First-principles data

| Crystal | Case | Theory | Remark | ¹¹⁵In C_Q [MHz] | EFG tensor asymmetry |
|---|---|---|---|---|---|
| low-density non-crystalline InGaZnO4 (mass density 4.75 g/cm³) | In atom (bonded to 5 O at 2.09 to 2.21 Å), undefected host, quenched structure no. 3 | r2SCAN | such values missed their lab check, which had only other elements; a learned potential made the glass | 172 | 0.52 |